[HSEsol] Ge4As7N [R3]: calculated band gap Eg = 0.00 eV